bilayer of boron phosphide on WSSe (Se-W-S from the bottom) sliding from AbA Ba to AbA Cb stacking, sites labeled bottom to top, uppercase for anions and lowercase for cations, strained to the same lattice parameter by HSE06-D3(BJ) on r2SCAN+rVV10 geometries (remark: not checked against measurements) -> change in the electrostatic potential step (top vacuum minus bottom vacuum) 135.9 mV, switchable 2D polarisation (half the magnitude of the change in vertical dipole per unit area) 0.602 pC/m
HfSSe/HfSe2 heterobilayer (HfSSe on top, ordered Se-Hf-S from the bottom) under interlayer sliding from AbC AbC to AbC BcA stacking, sites labeled bottom to top, uppercase for anions and lowercase for cations, strained to the same lattice parameter by LDA (remark: not checked against measurements; rough, as the gap is nearly or fully closed) -> change in the electrostatic potential step (top vacuum minus bottom vacuum) -3.9 mV, switchable 2D polarisation (half the magnitude of the change in vertical dipole per unit area) 0.017 pC/m, interlayer slip barrier from AbC AbC stacking 46.46 meV per unit cell, sliding barrier per area out of AbC AbC stacking 4.037 meV/Å², sliding energy barrier from AbC BcA stacking 1.27 meV per unit cell, peak shear stress τ_max, sliding from the AbC AbC stacking 706 MPa